Simulation summary

Q: What does HSE06 give for an As dangling-bond centre with one As, one Ga and one In neighbour near the interface of Al₂O₃ and As-terminated In₀.₅Ga₀.₅As(001) (in In₀.₅Ga₀.₅As, 1.3 Å from the lower As-terminated In₀.₅Ga₀.₅As(001)/Al₂O₃ interface (no. 2)) (remark: one site in one model; one charge is only metastable; the defect moves or rebonds away from this site; this method failed its lab check on Si and SiC)?
A: The transition level above valence band of In0.5Ga0.5As (+1/-1) is -0.08 eV.